DFT results

| crystal | space group | system | functional | remark | result |
|---|---|---|---|---|---|
| BeAg2TiS4 | I-42m, #121 | -1% [100] uniaxial strain | r²SCAN+rVV10 | - | total energy per atom referenced to zero strain 0.222 meV atom⁻¹; σ_uniaxial (tensile > 0) -0.349 GPa |
| ZrAuGa | F-43m | +1.5% uniaxial strain along [001] | GGA-PBEsol | - | total energy per atom referenced to zero strain 1.339 meV atom⁻¹; σ_uniaxial (tensile > 0) 1.475 GPa |
| Li2InAlSeS3 | P1, #1 | ε_biax = +1.6% in the (001) plane, all other strains zero | BEEF-vdW | - | total energy per atom referenced to zero strain 2.674 meV atom⁻¹; mean in-plane stress σ∥ (positive = tensile) 1.230 GPa |
| C38-type manganese aluminum germanide | - | +2% equibiaxial strain in (110) | HSE | doubtful | total energy per atom referenced to zero strain 7.406 meV atom⁻¹; mean in-plane stress σ∥ (positive = tensile) 3.320 GPa |
| MgZn3S4 | P-43m, #215 | -1.5% equibiaxial strain in (001) | OFR2 | - | total energy per atom referenced to zero strain 2.100 meV atom⁻¹; mean in-plane stress σ∥ (positive = tensile) -1.440 GPa |
| BaMnGa2Ge | P4/mmm, #123 | -1.2% equibiaxial strain in (100) | MACE-MPA-0 (machine-learned potential) | - | total energy per atom referenced to zero strain 3.072 meV atom⁻¹; mean in-plane stress σ∥ (positive = tensile) -1.887 GPa |
| Cd3Hg2Se5 | R3m, #160 | +1% equibiaxial strain in (10-10) | PBEsol+D3(BJ) | - | total energy per atom referenced to zero strain 1.121 meV atom⁻¹; mean in-plane stress σ∥ (positive = tensile) 0.613 GPa |
| In5Ga2P5As2 | R3m, #160 | -0.75% equibiaxial strain in (0001) | PET-MAD-S 1.6 (machine-learned potential) | - | total energy per atom referenced to zero strain 1.220 meV atom⁻¹; mean in-plane stress σ∥ (positive = tensile) -1.050 GPa |
| RbHgScF6 | P312, #149 | +2.4% [11-20] uniaxial strain | PET-OMat-S+D3(BJ) (machine-learned potential) | - | total energy per atom referenced to zero strain 0.858 meV atom⁻¹; σ_uniaxial (tensile > 0) 0.637 GPa |
| chalcopyrite copper gallium disulfide | I-42d, #122 | +0.75% equibiaxial strain in (001) | GGA-PBEsol | - | total energy per atom referenced to zero strain 0.654 meV atom⁻¹; mean in-plane stress σ∥ (positive = tensile) 0.761 GPa |
| B2 barium monotelluride | - | -1.5% equibiaxial strain in (001) | r²SCAN | - | total energy per atom referenced to zero strain 5.422 meV atom⁻¹; mean in-plane stress σ∥ (positive = tensile) -1.462 GPa |
| In3GaP2Sb2 | R3m, #160 | ε_biax = +3.6% in the (0001) plane, all other strains zero | SevenNet-0 (machine-learned potential) | - | total energy per atom referenced to zero strain 20.08 meV atom⁻¹; mean in-plane stress σ∥ (positive = tensile) 2.766 GPa |
| Hg2Cd2Se3Te | Pm | +1.5% biaxial strain in the (100) plane | GGA-PBEsol | - | total energy per atom referenced to zero strain 3.277 meV atom⁻¹; mean in-plane stress σ∥ (positive = tensile) 1.158 GPa |
| magnesium telluride (MgTe) | R-3m, #166 | -2% [11-20] uniaxial strain | r²SCAN+D3(BJ) | - | total energy per atom referenced to zero strain 1.555 meV atom⁻¹; σ_uniaxial (tensile > 0) -0.763 GPa |
| rock-salt lead(II) selenide | - | uniaxially strained by -3.6% along [111], zero transverse strain | GGA-PBEsol | - | total energy per atom referenced to zero strain 9.182 meV atom⁻¹; σ_uniaxial (tensile > 0) -2.873 GPa |
| B2NP | Pmn21 | +1.8% shear strain between [100] and [010] | DFT-LDA | - | total energy per atom referenced to zero strain 1.831 meV atom⁻¹; shear component of the stress tensor 3.871 GPa |
| rutile SnO2 | P42/mnm | +3.6% uniaxial strain along [001], other dimensions held | PET-OMAD-S (machine-learned potential) | - | total energy per atom referenced to zero strain 17.64 meV atom⁻¹; σ_uniaxial (tensile > 0) 12.45 GPa |
| In3BN3P | P3m1, #156 | +2% equibiaxial strain in (11-20) | HSE | - | total energy per atom referenced to zero strain 9.717 meV atom⁻¹; mean in-plane stress σ∥ (positive = tensile) 5.433 GPa |
| In3GaTeS3 | Pm, #6 | ε_biax = +1.5% in the (001) plane, all other strains zero | r²SCAN | - | total energy per atom referenced to zero strain 1.826 meV atom⁻¹; mean in-plane stress σ∥ (positive = tensile) 0.712 GPa |
| Sn3InO | Pm-3m, #221 | -2% equibiaxial strain in (001) | GGA-PBEsol | doubtful | total energy per atom referenced to zero strain 7.337 meV atom⁻¹ |
| LaZnPO | R-3m | -1.5% uniaxial strain along [11-20] | GGA-PBEsol | - | total energy per atom referenced to zero strain 1.907 meV atom⁻¹; σ_uniaxial (tensile > 0) -2.276 GPa |
| zinc-blende mercuric selenide | - | -0.5% [111] uniaxial strain | GGA-PBEsol | - | total energy per atom referenced to zero strain 0.128 meV atom⁻¹; σ_uniaxial (tensile > 0) -0.281 GPa |
| ZrO2 | P42/nmc | -2% uniaxial strain along [001] | DFT-LDA | - | total energy per atom referenced to zero strain 5.315 meV atom⁻¹; σ_uniaxial (tensile > 0) -7.430 GPa |
| In2GaP3 | P3m1, #156 | ε_biax = -2.25% in the (0001) plane, all other strains zero | vdW-DF2 | - | total energy per atom referenced to zero strain 11.23 meV atom⁻¹; mean in-plane stress σ∥ (positive = tensile) -3.116 GPa |